Calculated properties

According to vdW-DF2, a neutral La vacancy defect (VLa) in LaAgSb2 in P4/nmm (supercell size: 32 atoms) has a density of states within about 0.4 eV of the Fermi energy of 0.470 states/eV per atom.
According to DFT-PBE, a neutral Te vacancy in PtTe in R-3m (under -1% of biaxial strain in the (0001) plane, 28-atom cell) has a density of states within about 0.4 eV of the Fermi energy of 0.519 states/eV per atom.
At the PBE+rVV10L level, NaAg3F4 in Pm-3m (remark: doubtful) shows a density of states within about 0.4 eV of the Fermi energy of 0.096 states/eV per atom.
At the DFT-PBEsol level, a neutral Ti vacancy defect (VTi) in C54 titanium disilicide in Fddd (supercell size: 36 atoms) shows a density of states within about 0.4 eV of the Fermi energy of 0.412 states/eV per atom.
At the DFT-PBEsol level, TaTi7Si8 in Pmmm shows a density of states within about 0.4 eV of the Fermi energy of 0.594 states/eV per atom.
At the DFT-PBE level, Si-site Ga (GaSi) (8-fold site) in PdNiSi2 in P21/m (Ga doping level: 6.25%) shows a density of states within about 0.4 eV of the Fermi energy of 0.305 states/eV per atom.
At the DFT-PBEsol level, N-site C (C_N) in V3GeN in Cmcm (on 1 of 6 sublattice sites) shows a density of states within about 0.4 eV of the Fermi energy of 0.775 states/eV per atom.
At the DFT (LDA) level, Nb-site Al (AlNb) in TaNbS3Se in P3m1 (on 1 of 4 sublattice sites) shows a density of states within about 0.4 eV of the Fermi energy of 0.586 states/eV per atom.
According to DFT-r2SCAN, Sn-site Al (AlSn) in ordered Sn0.125Ge0.875 in Amm2 (on 1 of 4 sublattice sites) has a density of states within about 0.4 eV of the Fermi energy of 0.105 states/eV per atom.
According to DFT-r2SCAN, As-site P (PAs) in InGa2AsSb2 in P3m1 (on 1 of 4 sublattice sites) has a density of states within about 0.4 eV of the Fermi energy of 0.071 states/eV per atom.
At the rev-vdW-DF2 level, TiPbS2Se2 in P3m1 shows a density of states within about 0.4 eV of the Fermi energy of 0.418 states/eV per atom.
According to DFT-PBEsol, Ge15P in R-3m (near pair) has a density of states within about 0.4 eV of the Fermi energy of 0.119 states/eV per atom.
According to DFT (LDA), CdSnSb2 in R3m has a density of states within about 0.4 eV of the Fermi energy of 0.243 states/eV per atom.
At the PBE+D3(BJ) level, InGaPSb in P3m1 shows a density of states within about 0.4 eV of the Fermi energy of 0.174 states/eV per atom.
At the optB86b-vdW level, TiWSi4 in F222 shows a density of states within about 0.4 eV of the Fermi energy of 0.350 states/eV per atom.
At the optB88-vdW level, V substituting for Nb (site 2 of 3) in TaNb3S4Se4 in P3m1 (1 in 9) (remark: doubtful) shows a density of states within about 0.4 eV of the Fermi energy of 0.678 states/eV per atom and an electron spin polarization in an energy window around EF of -1.35 %.
At the DFT-PBE level, ordered Sn0.25Ge0.75 in P3m1 shows a density of states within about 0.4 eV of the Fermi energy of 0.117 states/eV per atom.
At the optB88-vdW level, CoPt2Ni in P2/m shows a density of states within about 0.4 eV of the Fermi energy of 1.334 states/eV per atom, an electron spin polarization in an energy window around EF of -43.12 % and a maximum spin magnetic moment on a single atom of 1.825 μB.
According to DFT-r2SCAN, SnSi3C2Ge2 in Pm has a density of states within about 0.4 eV of the Fermi energy of 0.045 states/eV per atom.
At the PBE+D3(BJ) level, Li4In2AlAs in C2/m shows a density of states within about 0.4 eV of the Fermi energy of 0.275 states/eV per atom.
According to DFT (LDA), a neutral Si-on-Ni antisite defect (SiNi) in PdNiSi in P31m (supercell size: 27 atoms) has a density of states within about 0.4 eV of the Fermi energy of 0.267 states/eV per atom.
At the DFT-PBEsol level, a neutral vacancy (VTi) (14-fold site) in omega-titanium (supercell size: 36 atoms) shows a density of states within about 0.4 eV of the Fermi energy of 1.220 states/eV per atom.
At the optB88-vdW level, Hf2ZrC3 in P-3m1 shows a density of states within about 0.4 eV of the Fermi energy of 0.141 states/eV per atom.
At the DFT (LDA) level, Si-site B (BSi) (site 3 of 5) in ordered Sn0.375Si0.625 in P3m1 (on 1 of 20 sublattice sites) shows a density of states within about 0.4 eV of the Fermi energy of 0.088 states/eV per atom.
According to DFT-PBEsol, a neutral Si vacancy defect (VSi) (next to 2 Hf, 9 Si and 3 Ti) in HfZrTi2Si8 in C222 (supercell size: 36 atoms) has a density of states within about 0.4 eV of the Fermi energy of 0.425 states/eV per atom.
At the DFT-PBEsol level, ScTiN2 in P4/mmm shows a density of states within about 0.4 eV of the Fermi energy of 0.281 states/eV per atom and an enthalpy of mixing ΔH_mix from the Fm-3m end members TiN and ScN of 29.04 meV per atom.
According to DFT-PBEsol, a neutral Mo vacancy defect (VMo) in cubic perovskite BaMoO3 in Pm-3m (supercell size: 40 atoms) (remark: doubtful) has a density of states within about 0.4 eV of the Fermi energy of 0.347 states/eV per atom.
At the DFT-PBE level, Ga substituting for Si (site 2 of 2) in Si4Ge3C in R3m (under +3% of biaxial strain in the (111) plane, 1 in 16) (remark: doubtful) shows a density of states within about 0.4 eV of the Fermi energy of 0.174 states/eV per atom.
At the LAK level, ruthenium diboride in Pmmn shows a density of states within about 0.4 eV of the Fermi energy of 0.221 states/eV per atom.
At the DFT-PBE level, Au substituting for Pt in AgPtCu in P3m1 (25% Au) shows a density of states within about 0.4 eV of the Fermi energy of 0.420 states/eV per atom.
At the DFT-PBEsol level, F-site O (OF) in InH2F in P4/mmm (on 1 of 8 sublattice sites) shows a density of states within about 0.4 eV of the Fermi energy of 0.117 states/eV per atom.
According to DFT-PBEsol, columbium carbide in Immm has a density of states within about 0.4 eV of the Fermi energy of 0.360 states/eV per atom, an orientationally averaged unscreened plasma frequency of 7.550 eV and a ρ0λ averaged over transport directions of 7.145 10⁻¹⁶ Ω m².